Calculated properties

Compound & Space group & System & Method & Density of states within about 0.4 eV of the Fermi level [states/eV per atom] \\
\hline
Sr$_2$PtAl & R3m & neutral strontium self-interstitial, 28-atom supercell & HISS & 0.656 \\